Formula  Symmetry  Case  Functional  Remark  Result
RuGa₂  #70  at 3 GPa  PET-OMat-S (machine-learned potential)  -  average volume per atom 14.2 Å3/atom
Rb₂InSbTe₄  #10  -  optB88-vdW  doubtful: the gap is so narrow that the bands may be inverted  directional harmonic mean hole mass ⟨1/mh*⟩⁻¹ 0.950 m₀
CsTiO₆Cl  #149  -  r2SCAN+D3(BJ)-ATM  without LO-TO splitting  highest Γ-point phonon frequency 770 1/cm
BeCu₂Cl₄  #121  -  PET-OMat-S+D3(BJ) (machine-learned potential)  -  average volume per atom 19.4 Å3/atom
NbW  #227  -2% [001] uniaxial strain  r2SCAN meta-GGA  without LO-TO splitting  highest Γ-point phonon frequency 256 1/cm
ordered Cd₀.₇₅Zn₀.₂₅Se₀.₇₅Te₀.₂₅  #8  at 1.5 GPa  HSE06 hybrid DFT  without LO-TO splitting  highest Γ-point phonon frequency 201 1/cm
ordered Zr₀.₂₅Ti₀.₇₅F₂  #160  -  rVV10  -  directional harmonic mean hole mass ⟨1/mh*⟩⁻¹ 1.525 m₀; Hill shear modulus 35.83 GPa; VRH Young's modulus 88.82 GPa; elastic stiffness constant C11 226.6 GPa; elastic stiffness constant C12 45.56 GPa; elastic stiffness constant C13 16.49 GPa
SrLuCuS₃  #63  -  PET-OMAD-S (machine-learned potential)  -  largest normal-mode wavenumber at the simulation cell's Brillouin-zone center 293.3 1/cm